| Compound | System | Theory | Remark | Result |
|---|---|---|---|---|
| indium gallium oxide (amorphous, 1 In per 1 Ga) | In atom (neighbours O at 2.06, 2.11, 2.12, 2.28 and 2.37 Å; nearest metal In at 3.20 Å; 2.33 Å from the defect) at an O vacancy (charge +1; the missing O was bonded to 2 In and 1 Ga; nearest metals In at 2.1 Å, In at 2.3 Å, Ga at 3.3 Å, In at 3.4 Å and In at 3.6 Å) | r2SCAN meta-GGA | a learned potential made the glass; it may ionize in a larger cell; this form is never the stable one in HSE06 | l = 0 component of the spin population in the atom's PAW augmentation sphere 0.016 electrons; on-site p spin magnetisation within the PAW radius 0.005 electrons; atomic d spin population ρd within the PAW radius 0.002 electrons |
| glassy InGaZnO4 | O atom (neighbours Ga at 1.88 Å (which has 4 O), Zn at 1.98 Å (4 O), Zn at 2.05 Å (3 O), In at 2.42 Å (5 O); 2.87 Å from the defect) at an O vacancy (charge +1; the missing O was bonded to 1 In and 3 Zn; nearest metals Zn at 1.9 Å, Zn at 2.1 Å, In at 2.1 Å, Zn at 2.5 Å and Ga at 3.3 Å) | r2SCAN meta-GGA | a learned potential made the glass; it may ionize in a larger cell; this form is never the stable one in HSE06 | l = 0 component of the spin population in the atom's PAW augmentation sphere 0.015 electrons; on-site p spin magnetisation within the PAW radius 0.041 electrons |
| amorphous indium gallium zinc oxide with an atomic ratio of In:Ga:Zn = 2:1:3 | Zn atom (neighbours O at 1.89, 1.94 and 1.96 Å; nearest metal In at 2.97 Å; 1.82 Å from the defect) at an O vacancy (charge +1; the missing O was bonded to 2 In and 2 Zn; nearest metals In at 1.8 Å, Zn at 1.8 Å, Zn at 2.4 Å, In at 2.4 Å and Zn at 3.7 Å) | HSE06 on r2SCAN geometries | a learned potential made the glass; it may ionize in a larger cell; this form is never the stable one in HSE06 | l = 0 component of the spin population in the atom's PAW augmentation sphere 0.018 electrons; on-site p spin magnetisation within the PAW radius 0.033 electrons; atomic d spin population ρd within the PAW radius 0.015 electrons |
| amorphous indium gallium zinc oxide with an atomic ratio of In:Ga:Zn = 5:1:3 | O atom (neighbours Ga at 1.85 Å (which has 4 O), Zn at 2.00 Å (4 O), In at 2.11 Å (6 O); 2.42 Å from the defect) at interstitial H (charge 0; as H on metal; nearest metals Zn at 1.7 Å, In at 2.2 Å, Zn at 2.6 Å, Ga at 3.0 Å and Ga at 3.2 Å) | LAK on r2SCAN geometries | a learned potential made the glass; the structure isn't a minimum in HSE06; this form is never the stable one in HSE06 | l = 0 component of the spin population in the atom's PAW augmentation sphere 0.005 electrons; on-site p spin magnetisation within the PAW radius 0.113 electrons |
| amorphous In-Ga-Zn oxide (In:Ga:Zn = 10:1:1) | In atom (neighbours O at 2.08, 2.14, 2.17, 2.21, 2.27 and 2.31 Å; nearest metal In at 3.21 Å; 4.69 Å from the defect) at an O vacancy (charge +1; the missing O was bonded to 4 In; nearest metals In at 2.2 Å, In at 2.2 Å, In at 2.3 Å, In at 2.3 Å and In at 3.4 Å) | HSE06 on r2SCAN geometries | a learned potential made the glass; it may ionize in a larger cell; this form is never the stable one in HSE06 | l = 0 component of the spin population in the atom's PAW augmentation sphere 0.006 electrons; on-site p spin magnetisation within the PAW radius 0.003 electrons; atomic d spin population ρd within the PAW radius 0.001 electrons |
| amorphous In-Zn oxide (In:Zn = 1:2) | H atom (neighbours Zn at 1.69 Å (which has 4 O), In at 2.06 Å (5 O); nearest O at 2.23 and 2.48 Å) with the most spin in its sphere at interstitial H (charge 0; as H on metal; nearest metals Zn at 1.7 Å, In at 2.1 Å, In at 2.5 Å, Zn at 2.9 Å and Zn at 3.0 Å) | LAK on r2SCAN geometries | a learned potential made the glass; the structure isn't a minimum in HSE06; this form is never the stable one in HSE06 | l = 0 component of the spin population in the atom's PAW augmentation sphere 0.159 electrons |
| amorphous indium gallium zinc oxide with an atomic ratio of In:Ga:Zn = 1:4:1 | Ga atom (neighbours O at 1.87, 1.88, 1.91 and 1.93 Å; nearest metal In at 2.76 Å; 2.37 Å from the defect) at an O vacancy (charge +1; the missing O was bonded to 1 In, 2 Ga and 1 Zn; nearest metals In at 2.1 Å, Ga at 2.4 Å, Zn at 2.6 Å, Ga at 2.8 Å and Zn at 3.2 Å) | LAK on r2SCAN geometries | a learned potential made the glass; this form is never the stable one in HSE06 | l = 0 component of the spin population in the atom's PAW augmentation sphere 0.017 electrons; on-site p spin magnetisation within the PAW radius 0.021 electrons; atomic d spin population ρd within the PAW radius 0.013 electrons |
| amorphous indium gallium zinc oxide with an atomic ratio of In:Ga:Zn = 5:1:6 | O atom (neighbours Ga at 1.84 Å (which has 4 O), Zn at 1.95 Å (3 O), In at 2.10 Å (5 O); 2.49 Å from the defect) at an O vacancy holding two H (charge +1; as two H on metals; the missing O was bonded to 4 Zn; nearest metals Zn at 1.8 Å, Zn at 1.9 Å, Zn at 1.9 Å, Zn at 2.1 Å and Ga at 3.5 Å) | r2SCAN meta-GGA | a learned potential made the glass; the structure isn't a minimum in HSE06; this form is never the stable one in HSE06 | l = 0 component of the spin population in the atom's PAW augmentation sphere 0.002 electrons; on-site p spin magnetisation within the PAW radius 0.030 electrons |
| gallium zinc oxide (amorphous, 2 Ga per 1 Zn) | Ga atom (neighbours O at 1.82, 1.86 and 1.94 Å; nearest metal Zn at 2.96 Å; 1.9 Å from the defect) with the most spin in its sphere at an O vacancy (charge +1; the missing O was bonded to 2 Ga and 1 Zn; nearest metals Ga at 1.9 Å, Zn at 2.0 Å, Ga at 2.2 Å, Ga at 3.2 Å and Ga at 3.5 Å) | LAK on r2SCAN geometries | a learned potential made the glass; this form is never the stable one in HSE06 | l = 0 component of the spin population in the atom's PAW augmentation sphere 0.144 electrons; on-site p spin magnetisation within the PAW radius 0.122 electrons; atomic d spin population ρd within the PAW radius 0.003 electrons |
| gallium zinc oxide (amorphous, 5 Ga per 1 Zn) | Zn atom (neighbours O at 1.89, 1.91 and 1.93 Å; nearest metal Ga at 2.97 Å; 2.3 Å from the defect) at an O vacancy (charge +1; the missing O was bonded to 1 Ga and 2 Zn; nearest metals Ga at 1.9 Å, Zn at 2.3 Å, Zn at 2.5 Å, Ga at 3.3 Å and Ga at 3.5 Å) | LAK on r2SCAN geometries | a learned potential made the glass; this form is never the stable one in HSE06 | l = 0 component of the spin population in the atom's PAW augmentation sphere 0.004 electrons; on-site p spin magnetisation within the PAW radius 0.010 electrons; atomic d spin population ρd within the PAW radius 0.009 electrons |
| amorphous indium gallium zinc oxide with an atomic ratio of In:Ga:Zn = 3:1:1 | Zn atom (neighbours O at 1.93, 1.97, 2.03 and 2.08 Å; H at 1.72 Å; nearest metal In at 3.02 Å; 1.72 Å from the defect) at interstitial H (charge 0; as H on metal; nearest metals Zn at 1.7 Å, In at 1.9 Å, In at 3.4 Å, In at 3.5 Å and Zn at 3.6 Å) | HSE06 on r2SCAN geometries | a learned potential made the glass; the structure isn't a minimum in HSE06; this form is never the stable one in HSE06 | l = 0 component of the spin population in the atom's PAW augmentation sphere -0.018 electrons; on-site p spin magnetisation within the PAW radius -0.011 electrons; atomic d spin population ρd within the PAW radius 0.095 electrons |
| glassy Ga2O3 | O atom (neighbours Ga at 1.87 Å (which has 4 O), Ga at 1.88 Å (5 O), Ga at 1.92 Å (3 O); 2.99 Å from the defect) at an O vacancy (charge +1; the missing O was bonded to 3 Ga; nearest metals Ga at 1.7 Å, Ga at 2.0 Å, Ga at 2.3 Å, Ga at 3.1 Å and Ga at 3.2 Å) | r2SCAN meta-GGA | a learned potential made the glass; this form is never the stable one in HSE06 | l = 0 component of the spin population in the atom's PAW augmentation sphere 0.007 electrons; on-site p spin magnetisation within the PAW radius 0.060 electrons |
| gallium zinc oxide (amorphous, 1 Ga per 1 Zn) | O atom (neighbours Ga at 1.90 Å (which has 3 O), Zn at 1.96 Å (4 O), Zn at 1.97 Å (4 O), Zn at 2.13 Å (3 O); 2.84 Å from the defect) at an O vacancy holding one H (charge 0; as H on metal; the missing O was bonded to 2 Ga and 2 Zn; nearest metals Ga at 1.6 Å, Ga at 1.7 Å, Zn at 2.1 Å, Zn at 2.4 Å and Zn at 2.9 Å) | r2SCAN meta-GGA | a learned potential made the glass; this form is never the stable one in HSE06 | l = 0 component of the spin population in the atom's PAW augmentation sphere 0.012 electrons; on-site p spin magnetisation within the PAW radius 0.070 electrons |
| indium zinc oxide (amorphous, 1 In per 1 Zn) | O atom (neighbours Zn at 1.89 Å (which has 4 O), Zn at 1.90 Å (4 O), In at 2.04 Å (4 O); 3.15 Å from the defect) at an O vacancy (charge +1; the missing O was bonded to 1 In and 3 Zn; nearest metals In at 1.8 Å, Zn at 1.9 Å, Zn at 2.2 Å, Zn at 2.6 Å and Zn at 3.3 Å) | LAK on r2SCAN geometries | a learned potential made the glass; it may ionize in a larger cell; this form is never the stable one in HSE06 | l = 0 component of the spin population in the atom's PAW augmentation sphere 0.004 electrons; on-site p spin magnetisation within the PAW radius 0.048 electrons |
| gallium zinc oxide (amorphous, 1 Ga per 5 Zn) | Zn atom (neighbours O at 1.89, 1.91 and 1.92 Å; H at 1.83 Å; nearest metal Zn at 2.69 Å; 1.83 Å from the defect) at interstitial H (charge 0; as H on metal; nearest metals Zn at 1.8 Å, Zn at 1.8 Å, Zn at 2.6 Å, Zn at 2.7 Å and Zn at 3.1 Å) | HSE06 on r2SCAN geometries | a learned potential made the glass; the structure isn't a minimum in HSE06; this form is never the stable one in HSE06 | l = 0 component of the spin population in the atom's PAW augmentation sphere -0.009 electrons; on-site p spin magnetisation within the PAW radius 0.011 electrons; atomic d spin population ρd within the PAW radius 0.040 electrons |
| gallium zinc oxide (amorphous, 1 Ga per 2 Zn) | O atom (neighbours Ga at 1.87 Å (which has 4 O), Ga at 1.89 Å (4 O), Zn at 2.01 Å (3 O); 2.61 Å from the defect) at an O vacancy (charge +1; the missing O was bonded to 4 Zn; nearest metals Zn at 1.8 Å, Zn at 2.4 Å, Zn at 2.5 Å, Zn at 2.5 Å and Ga at 3.2 Å) | LAK on r2SCAN geometries | a learned potential made the glass; this form is never the stable one in HSE06 | l = 0 component of the spin population in the atom's PAW augmentation sphere 0.008 electrons; on-site p spin magnetisation within the PAW radius 0.040 electrons |
| indium gallium oxide (amorphous, 3 In per 1 Ga) | In atom (neighbours O at 2.08, 2.09, 2.17, 2.17, 2.25 and 2.33 Å; nearest metal Ga at 3.38 Å; 4.96 Å from the defect) at an O vacancy (charge +1; the missing O was bonded to 2 In and 1 Ga; nearest metals Ga at 1.8 Å, In at 2.1 Å, In at 2.7 Å, In at 2.9 Å and In at 3.7 Å) | HSE06 on r2SCAN geometries | a learned potential made the glass; this form is never the stable one in HSE06 | l = 0 component of the spin population in the atom's PAW augmentation sphere 0.002 electrons; on-site p spin magnetisation within the PAW radius 0.002 electrons; atomic d spin population ρd within the PAW radius 0.001 electrons |
| amorphous indium gallium zinc oxide with an atomic ratio of In:Ga:Zn = 1:3:2 | O atom (neighbours Ga at 1.87 Å (which has 4 O), Zn at 1.99 Å (5 O), In at 2.13 Å (4 O); 5.29 Å from the defect) at an O vacancy (charge +1; the missing O was bonded to 2 Ga and 1 Zn; nearest metals Zn at 2.0 Å, Ga at 2.3 Å, Ga at 2.4 Å, Ga at 3.0 Å and In at 3.4 Å) | HSE06 on r2SCAN geometries | a learned potential made the glass; this form is never the stable one in HSE06 | l = 0 component of the spin population in the atom's PAW augmentation sphere 0.012 electrons; on-site p spin magnetisation within the PAW radius 0.095 electrons |
| amorphous indium gallium zinc oxide with an atomic ratio of In:Ga:Zn = 3:2:1 | In atom (neighbours O at 2.06, 2.10, 2.11, 2.14 and 2.24 Å; nearest metal Ga at 2.98 Å; 6.04 Å from the defect) at an O vacancy holding one H (charge 0; as H on metal; the missing O was bonded to 2 In, 1 Ga and 1 Zn; nearest metals Ga at 1.9 Å, In at 2.4 Å, Zn at 2.5 Å, In at 2.6 Å and In at 3.6 Å) | LAK on r2SCAN geometries | a learned potential made the glass; it may ionize in a larger cell; this form is never the stable one in HSE06 | l = 0 component of the spin population in the atom's PAW augmentation sphere 0.001 electrons; on-site p spin magnetisation within the PAW radius 0.000 electrons; atomic d spin population ρd within the PAW radius 0.000 electrons |
| amorphous indium gallium zinc oxide with an atomic ratio of In:Ga:Zn = 1:2:1 | In atom (neighbours O at 2.10, 2.14, 2.16 and 2.17 Å; nearest metal Ga at 2.98 Å; 1.85 Å from the defect) at an O vacancy (charge +1; the missing O was bonded to 1 In and 2 Ga; nearest metals Ga at 1.7 Å, In at 1.8 Å, Ga at 2.8 Å, Zn at 3.3 Å and Ga at 3.4 Å) | HSE06 on r2SCAN geometries | a learned potential made the glass; this form is never the stable one in HSE06 | l = 0 component of the spin population in the atom's PAW augmentation sphere 0.087 electrons; on-site p spin magnetisation within the PAW radius 0.061 electrons; atomic d spin population ρd within the PAW radius 0.009 electrons |
| amorphous indium gallium zinc oxide with an atomic ratio of In:Ga:Zn = 1:3:6 | In atom (neighbours O at 2.06, 2.07, 2.10, 2.13 and 2.24 Å; nearest metal Zn at 3.20 Å; 5.04 Å from the defect) at an O vacancy (charge +1; the missing O was bonded to 2 Ga and 1 Zn; nearest metals Ga at 1.7 Å, Zn at 2.6 Å, Zn at 3.1 Å, Ga at 3.2 Å and Zn at 3.5 Å) | HSE06 on r2SCAN geometries | a learned potential made the glass; this form is never the stable one in HSE06 | l = 0 component of the spin population in the atom's PAW augmentation sphere 0.009 electrons; on-site p spin magnetisation within the PAW radius 0.004 electrons; atomic d spin population ρd within the PAW radius 0.001 electrons |
| amorphous In-Ga oxide (In:Ga = 2:1) | O atom (neighbours In at 2.14 Å (which has 3 O), In at 2.17 Å (6 O), In at 2.18 Å (5 O), In at 2.41 Å (6 O); 2.83 Å from the defect) at an O vacancy holding one H (charge 0; as H on metal; the missing O was bonded to 2 In and 2 Ga; nearest metals Ga at 1.9 Å, Ga at 2.1 Å, In at 2.2 Å, In at 2.6 Å and Ga at 3.4 Å) | r2SCAN meta-GGA | a learned potential made the glass; it may ionize in a larger cell; this form is never the stable one in HSE06 | l = 0 component of the spin population in the atom's PAW augmentation sphere 0.009 electrons; on-site p spin magnetisation within the PAW radius 0.072 electrons |
| indium gallium oxide (amorphous, 1 In per 5 Ga) | O atom (neighbours Ga at 1.78 Å (which has 3 O), Ga at 1.91 Å (4 O), Ga at 2.11 Å (5 O); 2.77 Å from the defect) at an O vacancy holding two H (charge +1; as H2; the missing O was bonded to 1 In and 2 Ga; nearest metals Ga at 1.9 Å, Ga at 2.2 Å, In at 2.4 Å, Ga at 3.3 Å and Ga at 3.6 Å) | HSE06 on r2SCAN geometries | a learned potential made the glass; this form is never the stable one in HSE06 | l = 0 component of the spin population in the atom's PAW augmentation sphere 0.002 electrons; on-site p spin magnetisation within the PAW radius 0.027 electrons |
| amorphous indium gallium zinc oxide with an atomic ratio of In:Ga:Zn = 1:1:2 | In atom (neighbours O at 2.03, 2.06, 2.13 and 2.14 Å; nearest metal Zn at 3.12 Å; 2.73 Å from the defect) at an O vacancy (charge +1; the missing O was bonded to 3 In and 1 Zn; nearest metals Zn at 1.9 Å, In at 2.1 Å, In at 2.4 Å, In at 2.7 Å and Zn at 3.6 Å) | HSE06 on r2SCAN geometries | a learned potential made the glass; it may ionize in a larger cell; this form is never the stable one in HSE06 | l = 0 component of the spin population in the atom's PAW augmentation sphere 0.004 electrons; on-site p spin magnetisation within the PAW radius -0.001 electrons; atomic d spin population ρd within the PAW radius 0.001 electrons |